Simulation summary

| formula | symmetry | system | theory | remark | surface energy [J/m2] | lab value |
|---|---|---|---|---|---|---|
| Li2RhGa(110) | F-43m | 4.2 Å thick layer | PBEsol | - | 0.99 | - |
| HfTi2(100) | C2/m | 9.7 Å thick layer | BLYP | doubtful: it includes the strain energy of another functional's geometry | 1.34 | - |
| PbSiO4 | Pmn21 | (100) surface, 4.5 Å film | LDA | - | 1.39 | - |
| GaScO3(100) | C2/m | 12.7 Å thick layer | MACE-MPA-0 (machine-learned potential) | - | 0.54 | - |
| CoCu4(100) | C2/m | 7.3 Å thick layer | MEAM (force field) | - | 1.44 | - |
| Cd2HgSeTe2 | P3m1 | (11-20) surface, 9.0 Å film | PBEsol | - | 0.22 | - |
| B2 AlRu | Pm-3m | (110) surface, 6.4 Å film | RPBE | doubtful: it includes the strain energy of another functional's geometry | 2.07 | - |
| CdZn3O4(11-20) | P3m1 | 4.9 Å thick layer | MACE-MPA-0 (machine-learned potential) | - | 0.79 | - |
| PtPdSe2S2 | P21/c | (010) surface, 8.3 Å film | LDA | - | 0.61 | - |
| Pd (palladium) | - | (001) surface, 13.7 Å thick layer | r2SCAN+SOC | - | 1.75 | Pd (fcc, Fm-3m): mean surface energy 2.1 J/m² |
| hcp copper(0001) | - | 22.7 Å thick layer | LDA | doubtful: it includes the strain energy of another functional's geometry | 1.99 | Cu (Fm-3m): mean surface energy 1.725 J/m² (crystal-vapour) |
| InAlGaAs3(110) | C2221 | 11.0 Å thick layer | PBEsol | - | 1.14 | - |